amorphous gallium zinc oxide with an atomic Ga:Zn ratio of 2:1, O atom (neighbours Ga at 1.84 Å (which has 3 O), Zn at 1.88 Å (3 O), Zn at 1.97 Å (4 O); 2.92 Å from the defect) at an O vacancy holding one H (charge 0; as H on metal; the missing O was bonded to 3 Ga; nearest metals Ga at 2.2 Å, Ga at 2.3 Å, Ga at 2.4 Å, Ga at 2.7 Å and Zn at 3.0 Å) by r²SCAN (remark: a learned potential made the glass; this form is never the stable one in HSE06) → s-channel spin population in the atom's projector augmented-wave sphere 0.007 electrons, l = 1 projected spin population in the atom's PAW augmentation sphere 0.083 electrons